Simulation summary

We ran r2SCAN on Cs1 Na1 O3 Ti1 (space group Cmcm, no. 63) and found that its mass density is 4.41 g/cc, its energy above the lowest-energy combination of other phases is -4 meV atom⁻¹ and its cohesive energy (E_coh) is 5.14 eV per atom. When Si: silicon with 1 B added and 3 Si removed, in charge state −2, structure 22a4dc is calculated with PBEsol, the energy referenced to the starting point is 0.02 eV.